Simulation summary

Fluorine incorporated on the oxygen sublattice (site 1 of 4) in TiMg<sub>4</sub>SiO<sub>8</sub> (P3m1) (12.5% F) was studied in HSEsol, where its theoretical widest gap near the Fermi level equals 4.673 eV, its theoretical gap between filled and empty levels equals 0.611 eV, its net spin moment of the cell equals 1 μB and its largest spin moment on one atom equals 0.873 μB.